Computed values

Calculations on the gas-phase RhCl3 + CH3CH2I → Rh(C2H5)Cl3I oxidative addition transition state (on the S = 1 surface) with ωB97X-D3(BJ) yield a C-I distance (breaking bond) of 2.70 Å, a C-I Mayer bond order (breaking bond) of 0.39, a Rh-C distance (forming bond) of 2.39 Å, a Rh-C Mayer bond order (forming bond) of 0.50, a Rh-I distance (forming bond) of 2.54 Å and a Rh-I Mayer bond order (forming bond) of 0.86.